First-principles data

With transition-state theory on HSE06-D3(BJ)//r2SCAN+rVV10 (no better than guessing on published processes), we obtain for the initial uptake of AsH3 with no inhibitor on Si(100) (bare, buckled dimers, p(2×2)) vs. Al2O3 (amorphous, 7.2 OH nm⁻²) (precursor pressure at the surface 10 Pa) (remark: r2SCAN+rVV10 missed its lab check on sticking probabilities; first steps on ideal surfaces, not a film's selectivity; one patch of a glass that a learned potential made; the limits are for a further step that takes 1 s or no time; the slab has a lower form; this approach missed its lab check on selectivity; uptake on Al2O3 may be too low) a lower bound for the base-10 logarithm of the ratio of uptake rates on clean, unterminated Si versus Al2O3 at 400 °C of 8.8, a lower bound for the base-10 logarithm of the ratio of uptake rates on clean, unterminated Si versus Al2O3 at 500 °C of 7.2, a lower bound for the base-10 logarithm of the ratio of uptake rates on clean, unterminated Si versus Al2O3 at 600 °C of 4.9, an upper limit on the base-10 logarithm of the ratio of precursor uptake rates on bare silicon versus Al2O3 at 400 °C of 15.5, an upper limit on the base-10 logarithm of the ratio of precursor uptake rates on bare silicon versus Al2O3 at 500 °C of 14.7 and an upper limit on the base-10 logarithm of the ratio of precursor uptake rates on bare silicon versus Al2O3 at 600 °C of 15.4.